First-principles data

[a mean-field microkinetic model on r²SCAN+rVV10//rev-vdW-DF2 (worse than guessing on published processes)] thermal ALD of Mo on Mo(110) from Mo((CH3)3CN)2(N(CH3)2)2, then N2O, doses: 10 Pa for 2 s then 100 Pa for 10 s, with 5 s purges (remark: this model missed its lab check; the model has no sink for the precursor's carbon, so any that stays limits growth; saturation is unsure, as dense layers rebuild the surface; no growth of Mo, with solid MoO2 favoured; that may be false, as this functional puts deposition too far uphill): net Mo growth per cycle at 100 °C = 0.00 atoms/nm², net Mo growth per cycle at 200 °C = 0.00 atoms/nm², net Mo growth per cycle at 300 °C = 0.00 atoms/nm², net Mo growth per cycle at 400 °C = 0.00 atoms/nm²